- Mg2PbTi (P4/mmm), keeping the Mg2TiHg lattice: DFT (r2SCAN) incompressibility 91 GPa
- Au2GeHgS3Se (Cm): PET-OMAD-S (machine-learned potential) incompressibility 38 GPa
- Cd2InO6Sb (R3): DFT (r2SCAN) incompressibility 165 GPa
- C4TaTi3 (Pm-3m): PET-MAD-S 1.6 (machine-learned potential) incompressibility 247 GPa
- Cu2Ga3NiSc2Zr (Imm2): SevenNet-0 (machine-learned potential) incompressibility 108 GPa
- Co4Mn2Pd (R3m): MACE-MPA-0 (machine-learned potential) incompressibility 138 GPa
- V2WNb2 (R-3m), on the lattice of V2WMn2: MACE-MPA-0 (machine-learned potential) incompressibility 407 GPa
- MoAu5 (Cmmm): PET-OMat-S (machine-learned potential) (remark: not the ground state) incompressibility 140 GPa
- Cr2TaNbC4 (P2/m): DFT (r2SCAN) incompressibility 264 GPa
- AlCoCuTi (F-43m): PET-OMat-S (machine-learned potential) incompressibility 155 GPa
- Au7Ge (Fm-3m): PET-OMAD-S (machine-learned potential) incompressibility 148 GPa
- BaZnGa2Ge (F222), F222 order: PET-OMat-S (machine-learned potential) incompressibility 46 GPa